DFT results

PET-OMat-S (machine-learned potential) gives a neutral Se-on-Ni antisite (SeNi) in NiAsSe in P213 (relative to the pure elements, supercell of 24 atoms) a formation energy E_f of 2.09 eV.
PBE gives Mo4Ta(0001) surface in R-3m (thickness t = 18.2 Å) a workfunction of 3.95 eV.
PBEsol gives a neutral O monovacancy (VO) (next to 1 Sn and 1 Ti) in TiSnBa2O6 in Amm2 (relative to the pure elements, supercell of 30 atoms) (remark: doubtful: it includes the strain energy of another functional's geometry) a formation energy E_f of 3.97 eV.
PBE predicts that Zn3Be2SeSTe3 in Pm has a heat of formation of -0.50 eV per atom.
SevenNet-l3i5 (machine-learned potential) predicts that a neutral K monovacancy (VK) in antifluorite K2O in Fm-3m (48-atom cell, K-rich growth conditions) has a formation energy E_f of 0.81 eV.
r2SCAN gives LaTe in I4/mmm a D(E) averaged from about 0.4 eV below to about 0.4 eV above EF of 0.663 states/eV per atom.
PBE+D3(BJ) gives ordered CdS0.5Se0.5(11-20) surface in P3m1 (thickness t = 4.3 Å) an electron affinity (EA) of 3.67 eV.
r2SCAN gives CdAu2Ca(110) surface in Fm-3m (thickness t = 7.3 Å) a workfunction of 3.57 eV.
revPBE gives zero-dimensional perovskite PbCs4Br6 (remark: doubtful: it includes the strain energy of another functional's geometry) a heat of formation of -1.62 eV per atom.
PBEsol predicts that the (11-20) surface of AuAgI2 in R3m (4.6 Å film) has a ⟨dNN⟩ of 2.674 Å, a vertical distance between the film's topmost and bottommost nuclei of 2.691 Å and a shortest interatomic distance of 2.643 Å.
PBEsol predicts that Ge substituting for Al (site 1 of 3) in NiAl5 in C2/m (under +4.5% of biaxial strain in the (001) plane ({111} on the underlying cubic axes), 5% Ge) has a D(E) averaged from about 0.4 eV below to about 0.4 eV above EF of 0.412 states/eV per atom.
PBEsol predicts that La2Be3As4 in P-6m2 has a cell parameter a of 7.631 Å, a c-axis length of 4.216 Å, a mass per unit volume of 4.721 g cm⁻³, a ⟨dNN⟩ of 2.370 Å and an average bond length from La to its 6 closest atoms of 3.049 Å.
PBEsol gives TaTiSr2O6 in P4/mmm a D(E) averaged from about 0.4 eV below to about 0.4 eV above EF of 0.200 states/eV per atom.
PBEsol gives ordered Cd0.5Zn0.5Se(11-20) surface in P3m1 (thickness t = 6.2 Å) an E_vac − E_VBM of 5.85 eV.
PBE gives γ-CuBr(110) surface in F-43m (thickness t = 12.1 Å) a surface energy per unit area of -0.11 J/m².
PBEsol predicts that a neutral In interstitial in InAlSb2 in R3m (28-atom cell, from the pure elements) (remark: doubtful) has a formation energy E_f of 1.51 eV.
PBEsol predicts that Sn5SiC6 in P31m has a conduction-band effective mass of 0.17 m_0.
HSE06@PBE gives a neutral Zn-on-Mg antisite (site 1 of 2) in Mg3ZnO4 in C2/m (32-atom cell) a calculated largest energy gap near the Fermi level of 4.879 eV and a calculated E_LUMO − E_HOMO of 4.879 eV.
LDA gives a sheet of ScInTe3 in Cm (2-layer-thick film) (remark: doubtful) a workfunction of 4.97 eV.
HSE06@PBE gives ZnMgSSe in P3m1 a calculated minimum vertical band gap of 2.598 eV.
PBEsol+D3(BJ) gives a neutral Zn-on-Mg antisite (ZnMg) (site 2 of 2) in ordered Mg0.8Zn0.2O in R-3m (relative to the pure elements, supercell of 40 atoms) (remark: doubtful: it includes the strain energy of another functional's geometry) a formation energy E_f of 2.68 eV.
PBE+D3(BJ) gives a sheet of 2H-VS2 in P63/mmc (3-layer-thick film) an energy of cleavage of 0.58 J/m².
PBEsol gives CoWHf in Fmmm a cell parameter a of 4.909 Å, a lattice parameter b of 8.517 Å, a c-axis length of 8.631 Å, a mass per unit volume of 15.51 g cm⁻³, a ⟨dNN⟩ of 2.543 Å and a shortest interatomic distance of 2.455 Å.
PBEsol predicts that ordered Ge0.875Si0.125(110) surface in C2/m (H-terminated 13.0 Å slab) has a distance between the slab's top and bottom atomic planes, not counting H of 10.48 Å and a minimum interatomic distance excluding H atoms of 2.389 Å.
PBEsol+D3(BJ) predicts that Cu3InO2(0001) surface in R-3m (thickness t = 6.5 Å) has an electron affinity (EA) of 3.89 eV.
r2SCAN predicts that Sn2CuCo(10-10) surface in P-3m1 (thickness t = 3.4 Å) (remark: doubtful) has a D(E) averaged from about 0.2 eV below to about 0.2 eV above EF of 0.991 states/eV per atom.
PBEsol predicts that Ta substituting for Zr in Cs2ZrI6 in Fm-3m (1 in 4) has a net μ_spin per cell of 1.001 μ_B and a max. atomic spin moment ms of 0.616 μ_B.
LDA gives a Fe substitutional on Ti (FeTi) in δ-TiH2 (1 out of 8) a D(E) averaged from about 0.4 eV below to about 0.4 eV above EF of 0.440 states/eV per atom, a spin polarization around the Fermi energy of -18.27 %, a net μ_spin per cell of 1.148 μ_B and a max. atomic spin moment ms of 1.264 μ_B.
WC predicts that the (100) surface of TiCrO4 in Pmn21 (5.8 Å film) has an electron affinity (EA) of 5.16 eV.
PBE gives BiTaNa2O6 in P4/mmm a cell parameter a of 4.080 Å, a c-axis length of 8.173 Å, a mass per unit volume of 6.490 g cm⁻³, a ⟨dNN⟩ of 2.168 Å and an average bond length from Bi to its 6 closest atoms of 2.070 Å.
LDA gives MgCdZn2SeS3 in Cm a harmonic mean of the directional hole effective masses of 0.353 m_0 and a mixing energy relative to MgCdZn2Se4 and MgCdZn2S4 in the Cm structure of 7.888 meV/atom.
PBE predicts that SnSi3C2Ge2 in P3m1 (remark: doubtful) has a D(E) averaged from about 0.4 eV below to about 0.4 eV above EF of 0.111 states/eV per atom.